HfTi₃N₄ [Cmmm, no. 65], applied [100]–[010] shear of +2.25%
functional: DFT (r2SCAN)
mean density of states in a window of roughly ±0.2 eV centred on EF: 0.406 states/eV per atom
strain-induced change in total energy: 2.657 meV atom⁻¹
σ_shear: 3.698 GPa

Mn2RuCoGe2 [P-6m2]
functional: AM05
mean density of states in a window of roughly ±0.2 eV centred on EF: 0.719 states/eV per atom
spin polarization around the Fermi energy: 1.79 %
highest spin moment of any atom: 2.544 Bohr magnetons

Li₃Ca₃CdPb [R-3m, no. 166]
functional: RPBE
mean density of states in a window of roughly ±0.2 eV centred on EF: 0.752 states/eV per atom

alpha-NbPd₃, (100) biaxial strain, ε∥ = +1.6%, ε⊥ = 0
functional: DFT (r2SCAN)
mean density of states in a window of roughly ±0.2 eV centred on EF: 0.469 states/eV per atom
average band velocity magnitude at EF: 4.644 10⁵ m/s
strain-induced change in total energy: 10.68 meV atom⁻¹
mean in-plane normal stress in the tension-positive convention: 6.836 GPa

LiIn [Pm-3m]
functional: DFT (r2SCAN)
mean density of states in a window of roughly ±0.2 eV centred on EF: 0.276 states/eV per atom
average band velocity magnitude at EF: 12.96 10⁵ m/s
energy relative to the Fd-3m phase: 17.48 meV atom⁻¹

WMo [R-3m, no. 166]
functional: AM05
mean density of states in a window of roughly ±0.2 eV centred on EF: 0.777 states/eV per atom
average band velocity magnitude at EF: 6.645 10⁵ m/s

CuNi [P-6m2, no. 187], under 7.5 GPa pressure
functional: DFT-PBE
remark: doubtful
mean density of states in a window of roughly ±0.2 eV centred on EF: 0.830 states/eV per atom
spin polarization around the Fermi energy: -13.87 %
highest spin moment of any atom: 0.118 Bohr magnetons

GaHF [F-43m, no. 216], under 12 GPa pressure
functional: AM05
mean density of states in a window of roughly ±0.2 eV centred on EF: 0.541 states/eV per atom
average band velocity magnitude at EF: 3.098 10⁵ m/s